Calculated properties

Calculations on BaRhSb2 (Cmcm) with r2SCAN+rVV10 yield a compression modulus of 69 GPa.

Calculations on Ba3HfTa4O15 (P4/mbm, tetragonal) with r²SCAN yield a compression modulus of 175 GPa.